Task: estimate the DFT (r2SCAN) result for Fe on Zn's site in zinc-blende ZnSe (F-43m) (in its lowest form at each charge) (remark: not checked against measurements).
Answer: one third of the trace of the isotropic elastic dipole tensor, Tr(P)/3, in the +1 charge state with the Fermi energy at the valence-band edge (positive if the defect expands the lattice) 1.4 eV

Task: estimate the hybrid DFT (HSE06) result for Fe on In's site in zinc-blende InP (F-43m) (in its lowest form at each charge).
Answer: one third of the trace of the isotropic elastic dipole tensor, Tr(P)/3, in the -1 charge state with the Fermi energy at the valence-band edge (positive if the defect expands the lattice) -4.5 eV